Computed values

formula	space group	system	functional	Ga–neighbour distance averaged over the 6 closest atoms [Å]
Fe2CoAl2Ga2	Fmmm	1 + 1 superlattice	r²SCAN	2.439